First-principles data

When the cadmium indium manganese sulfide Cd₂In₃MnS₈ in R3̄m is calculated with MS2, the formation energy is -0.68 eV/atom.
When ordered In₀.₂₅Al₀.₇₅Te in P6₃mc is calculated with MACE-MPA-0+D3(BJ) (machine-learned potential), the shear modulus (Hill average) is 12.72 GPa, the Young's modulus (Hill average) is 32.32 GPa, the elastic constant C11 is 59.14 GPa, the elastic constant C12 is 22.54 GPa, the elastic constant C13 is 12.09 GPa and the elastic constant C33 is 24.30 GPa.
We ran MS-PBEl on intermetallic TiAuAl in P6₃/mmc (-0.75% biaxial strain in the (10-10) plane) and found that its density of states within about 0.2 eV of the Fermi level is 0.845 states/eV per atom, its energy relative to the unstrained cell is 1.408 meV/atom and its mean in-plane stress, positive in tension is -1.851 GPa.
When intermetallic Nb₂Ru₃ in I4/mmm is calculated with r2SCAN, the density of states within about 0.2 eV of the Fermi level is 0.661 states/eV per atom.